Computed values

With rev-vdW-DF2, we obtain for In3GaTe2SeS in Cm, no. 8 a cell volume per atom of 31.0 A^3/atom.
With SevenNet-0 (machine-learned potential), we obtain for Co2Pt3Ni in C2/m, no. 12 a heat of formation of -0.03 eV per atom.
With DFT-PBE, we obtain for a N substitutional on O (site 2 of 4) in Ag2PdP2O7 in C2/c, no. 15 (1 out of 14) (remark: doubtful) a unit cell dimension a of 16.54 Å.
Calculations on the (100) face of t-hafnium(IV) oxide (10.8 Å thick) with DFT-PBEsol yield an electron affinity of 2.00 eV. Experimentally, HfO2 (phase not stated) has an electron affinity of 2.5 eV.
With DFT-PBE, we obtain for the (010) surface of Ni2GeSi in P21/m (3.4 Å film) (remark: doubtful) a D(E) averaged from about 0.2 eV below to about 0.2 eV above E_F of 0.317 states/eV per atom.
Calculations on the (11-20) surface of CdZnSe2 in R3m (8.3 Å film) with WC yield an electron affinity of 4.17 eV.
Calculations on a Se substitutional on Te in vacancy-ordered double perovskite cesium hexaiodotellurate(IV) (1 out of 4) with optB88-vdW yield a substitution energy E_sub of 0.68 eV.
Calculations on a neutral Mg vacancy in MgSiAs2 in R-3m (52-atom cell) with DFT-PBEsol yield a D(E) averaged from about 0.4 eV below to about 0.4 eV above E_F of 0.414 states/eV per atom.
Calculations on a neutral Pb vacancy in PbSnS2 in P-1, no. 2 (relative to the pure elements, supercell of 32 atoms) with DFT-PBEsol (remark: doubtful) yield an energy of formation of 1.11 eV.
Calculations on Al4B4N4AsP3 in P-6m2, no. 187 with MACE-MPA-0+D3(BJ) (machine-learned potential) (remark: doubtful: it relaxed to a cell whose proportions differ from the given one's by over 8%) yield a polycrystalline shear modulus in the Voigt-Reuss-Hill approximation of 54.54 GPa, an aggregate Young's modulus Y (VRH) of 142.2 GPa, an elastic stiffness constant C11 of 419.3 GPa, an elastic stiffness constant C12 of 182.3 GPa, an elastic stiffness constant C13 of 32.46 GPa and an elastic stiffness constant C33 of 94.81 GPa.
With DFT-PBEsol, we obtain for a neutral Li interstitial in SnSi4C3Ge2 in Cm (30-atom cell) a maximum host-atom displacement of 0.131 Å.
With DFT (LDA), we obtain for a neutral Al vacancy (next to 4 Al, 5 Ta and 3 Ti) in TiTaAl2 in C2/m, no. 12 (relative to the pure elements, supercell of 36 atoms) an energy of formation of 2.95 eV.
Calculations on the (101) surface of CuAl2-type Ta2Ni in I4/mcm (5.7 Å film) with MACE-MPA-0 (machine-learned potential) yield an E_surf of 2.44 J/m^2.
Calculations on a neutral Y-on-Sc antisite defect (site 1 of 2) in YGaSc4N6 in P2/m, no. 10 (relative to the pure elements, supercell of 24 atoms) with DFT-PBE yield an energy of formation of 0.57 eV.
Calculations on the (10-10) face of Ga3ScAl2N6 in P31m, no. 157 (4.8 Å thick) with DFT-PBE (remark: doubtful: it includes the strain energy of another functional's geometry) yield an E_surf of 2.10 J/m^2.
With DFT-r2SCAN, we obtain for a Sb substitutional on Te in beryllium telluride in F-43m, no. 216 (1 out of 16) a unit cell dimension a of 5.657 Å, a mean distance between the dopant and its 4 nearest neighbours of 2.423 Å and a relative change in volume per atom of -0.301 %.